When Rb₂TlCrBr₆ in P2₁/c, #14 is calculated with r²SCAN+U+rVV10, the atomic volume is 33.4 A^3/atom.
We ran r2SCAN on Y₆MnSi₂S₁₄ in P3, #143 and found that its C15 is -1.5 GPa.
We ran r²SCAN+U on SrCeI₄ in C2/c, #15 and found that its average net Bader charge per Sr atom is 1.58 e, its average net Bader charge per Ce atom is 1.42 e and its average net Bader charge per I atom is -0.75 e.
We ran r²SCAN+U shifted to the HSE06 gap on FeMoO₄F in C2/c, #15 and found that its absorption threshold for vertical transitions at α = 1 μm⁻¹ is 4.00 eV, its computed absorption onset relative to the band gap is 0.12 eV, its absorption threshold for vertical transitions at α = 10 μm⁻¹ is 4.25 eV, its absorption coefficient at 589 nm from direct transitions is 0.00 per μm and its limiting efficiency of a 0.5-micrometre-thick solar cell based on the direct absorption spectrum is 0.0 %.